| Crystal | Space group | Theory | Mean free path of conduction electrons at room temperature with the r2SCAN meta-GGA [nm] |
|---|---|---|---|
| HfSc4N5 | I4/m, no. 87 | phonons alone in r2SCAN, at 300 K | 18.7 |